Computed values

With DFT (r2SCAN), we obtain for hexagonal V2ScB6 (10-10) (P6/mmm) (film thickness 4.5 Å) a mean distance to the nearest neighbour of 1.928 Å, a distance between the film's outermost nuclei of 3.046 Å and a shortest distance between two atoms of 1.681 Å.

Calculations on orthorhombic ordered Si0.5Ge0.25Sn0.25 (Fmm2) with HISS yield a calculated smallest direct gap of 0.937 eV.

With DFT (PBEsol), we obtain for hexagonal Ga4In3Ge2 (10-10) (P-62m) (film thickness 6.3 Å) (remark: doubtful) a work function of 4.13 eV.

With DFT (r2SCAN), we obtain for tetragonal Al2InZr (100) (I-4m2) (film thickness 8.0 Å) a surface energy of 1.58 J/m².

With r2SCANh, we obtain for Sn substituting for Si (site 2 of 2) in kyanite (Al2SiO5) (P-1) (1 in 4) a calculated widest gap near the Fermi level of 5.791 eV and a calculated gap between filled and empty levels of 5.791 eV. When undoped Al2SiO5 (kyanite, P-1) is measured, the band gap is 9.4 eV (300 K, normal-incidence specular reflectance).

With DFT (r2SCAN), we obtain for Al substituting for B in La2Pd6B (R-3m) (1 in 4) a lattice constant a of 5.905 Å, a lattice constant c of 16.00 Å, a mean distance from the doped site to its 6 nearest neighbours of 2.501 Å and a change in volume per atom of 2.420 %.

Calculations on tetragonal ZnPdNbTi (110) (P4mm) (film thickness 7.9 Å) with r2SCAN+D3(BJ) yield a work function of 4.15 eV.

With HISS, we obtain for tetragonal MgFr2F4 (100) (I4/mmm) (film thickness 4.2 Å) an ionization potential of 8.41 eV.